compound; symmetry; functional; energy of mixing from LiGe2As3 and LiSi2As3 in the Imm2 structure [meV/atom]
LiSiGeAs3; Cc; HISS+SOC; -1.403